one phosphorus atom on suspended defect-free monolayer 1H-MoS2
functional: transition-state theory on r2SCAN+rVV10
remark: not checked against measurements; the atom probably desorbs more easily than it passes; rough, by a factor of ten or more; no tunnelling
log₁₀ of the rate in s⁻¹ of crossing the membrane's permeation barrier from the landing site (T = 25 °C): -41.9
log10 of the pre-exponential factor in s⁻¹ for permeation through the sheet starting where the guest lands, 25 °C: 11.4
log₁₀ of the rate in s⁻¹ of crossing the membrane's permeation barrier from the landing site (T = 400 °C): -12.1
log10 of the pre-exponential factor in s⁻¹ for permeation through the sheet starting where the guest lands, 400 °C: 11.5

one S atom on free-standing monolayer 1H-WSe2 with one Se vacancy in the upper face
functional: transition-state theory on rev-vdW-DF2 on r2SCAN+rVV10 geometries
remark: not checked against measurements; bonds of the sheet break open; the atom probably desorbs more easily than it passes; rough, by a factor of ten or more; no tunnelling
log10(k / s⁻¹) for passage through the sheet from the landing site on approach from above, 25 °C: -101.0
log10(k / s⁻¹) for passage through the sheet from the landing site on approach from above, 400 °C: -37.4